formula; case; theory; remark; result
α-cristobalite SiO2(101) with 4.9 single silanols per nm²; "reaction O-HfCl3* + H2 → O-HfHCl2* + HCl (co-reactant's ligand exchange; following O-H* + HfCl4 → O-HfCl3* + HCl; the grafted Hf is bonded to one O and one OH of the surface), 1.63 nm² cell"; r²SCAN+rVV10; -; bond distance of the new Hf-H bond in the product state 1.84 Å
InGaZnO4 (amorphous, low density, 4.75 g/cm³); "In atom (with a share of the trapped electrons; neighbours O at 2.02, 2.20 and 2.24 Å; nearest metal In at 2.77 Å; 2.14 Å from the defect) at an O vacancy holding one H (charge -1; as H on metal; the missing O was bonded to 2 In and 1 Zn; nearest metals In at 2.1 Å, In at 2.1 Å, Zn at 2.2 Å, Zn at 2.7 Å and Zn at 3.6 Å)"; r2SCAN; "such values missed their lab check, which had only other elements; a learned potential made the glass; metals trap two of the electrons, and in HSE06 such forms are almost never as stable as charge +1"; "quadrupole coupling constant C_Q of ¹¹⁵In -417 MHz; quadrupole asymmetry parameter η 0.68"